DFT results

Task: estimate the PBE result for a (010) film of SnGeO4 (about 7 Å thick (on the ordered crystal's own axes), with Se for the outermost O).
Answer: density of states within about 0.2 eV of the Fermi level 0.237 states/eV per atom

Task: estimate the r2SCAN result for the (010) TiSi2-type TiGe2 surface (10.8 Å film).
Answer: density of states within about 0.2 eV of the Fermi level 0.466 states/eV per atom

Q: What does PBEsol give for the (010) surface of MoPt2-type VPt2 [Immm] (3.8 Å film)?
A: The density of states within about 0.2 eV of the Fermi level is 1.954 states/eV per atom.

Q: What does WC give for the (100) rutile WO2 surface [P42/mnm, tetragonal] (7.5 Å film)?
A: The density of states within about 0.2 eV of the Fermi level is 0.356 states/eV per atom.

Task: estimate the r2SCAN result for the (010) Mo1 Si8 Ta2 W1 surface [Cmm2, orthorhombic] (8.0 Å film).
Answer: density of states within about 0.2 eV of the Fermi level 0.426 states/eV per atom

Task: estimate the MS2 result for a thin film exposing the (001) face of Co1 Ir1 Si2 (about 9 Å thick, with Pt for the outermost Ir).
Answer: density of states within about 0.2 eV of the Fermi level 0.442 states/eV per atom

Task: estimate the PBE result for the (110) Pt1 Rh1 surface [P4/mmm, tetragonal] (3.8 Å film).
Answer: density of states within about 0.2 eV of the Fermi level 1.768 states/eV per atom

Task: estimate the WC result for C1 Hf1 N2 Ti2 [P-3m1, trigonal].
Answer: density of states within about 0.2 eV of the Fermi level 0.318 states/eV per atom